Computed values

* pyrochlore Tl2Pt2O7, Pb-for-Tl substitution (Pb(Tl)), substitution level 1/8: WC (remark: doubtful: it includes the strain energy of another functional's geometry) substitution energy -0.26 eV
* A15 Nb3Ir, Cu-for-Nb substitution (Cu(Nb)), substitution level 1/24: DFT (r2SCAN) (remark: doubtful) substitution energy 1.39 eV
* rhombohedral Sr4Ag in R-3m, Pd-for-Ag substitution (Pd(Ag)), substitution level 1/7: PET-OMAD-S (machine-learned potential) substitution energy -1.03 eV
* monoclinic Sr5CaO6 in C2/m, S-for-O substitution (S(O)) (site 2 of 2), substitution level 1/24: MACE-MPA-0 (machine-learned potential) substitution energy 2.63 eV